When NiRuGe2 [Pmn21, orthorhombic] is calculated with DFT-PBEsol, the shear modulus (Hill average) is 88.23 GPa, the Young's modulus (Hill average) is 227.8 GPa, the Poisson's ratio (Hill average) is 0.291, the longitudinal speed of sound in a polycrystal is 5.735 km/s, the transverse speed of sound in a polycrystal is 3.114 km/s and the elastic Debye temperature is 430.0 K.
We ran DFT (r2SCAN) on SiGe [Pmma, orthorhombic] and found that its shear modulus (Hill average) is 62.75 GPa and its Young's modulus (Hill average) is 150.9 GPa.
When NbTaP2 [Cm, monoclinic] is calculated with MACE-MPA-0 (machine-learned potential), the shear modulus (Hill average) is 122.3 GPa, the Young's modulus (Hill average) is 308.0 GPa and the Poisson's ratio (Hill average) is 0.260.
We ran PET-OMAD-S (machine-learned potential) on NaCl-type lutetium monosulfide and found that its shear modulus (Hill average) is 31.36 GPa, its Young's modulus (Hill average) is 86.35 GPa, its elastic constant C11 is 244.4 GPa, its elastic constant C12 is 52.88 GPa and its elastic constant C44 is 11.39 GPa.
We ran MACE-MPA-0 (machine-learned potential) on simple cubic germanium and found that its shear modulus (Hill average) is 27.48 GPa, its Young's modulus (Hill average) is 71.99 GPa, its elastic constant C11 is 150.3 GPa, its elastic constant C12 is 19.48 GPa and its elastic constant C44 is 13.99 GPa. When Ge (Fd-3m) is measured, the shear modulus is 54.5 GPa (isotropic aggregate from single-crystal elastic data) and the Young's modulus is 130 GPa.
When Ti2ZrHf2N5 [C2/m, monoclinic] is calculated with PET-OMAD-S (machine-learned potential), the shear modulus (Hill average) is 147.2 GPa, the Young's modulus (Hill average) is 370.4 GPa, the Poisson's ratio (Hill average) is 0.259, the longitudinal speed of sound in a polycrystal is 6.884 km/s, the transverse speed of sound in a polycrystal is 3.929 km/s and the elastic Debye temperature is 590.0 K.
We ran PET-OMAD-S+D3(BJ) (machine-learned potential) on SnGeBi4Te8 [Cm, monoclinic] and found that its shear modulus (Hill average) is 21.31 GPa, its Young's modulus (Hill average) is 54.95 GPa and its Poisson's ratio (Hill average) is 0.289.
When BaCuCoAs2 [I-4m2] is calculated with PET-OMat-S (machine-learned potential), the shear modulus (Hill average) is 27.63 GPa, the Young's modulus (Hill average) is 71.58 GPa, the elastic constant C11 is 114.7 GPa, the elastic constant C12 is 25.02 GPa, the elastic constant C13 is 47.19 GPa and the elastic constant C33 is 65.37 GPa.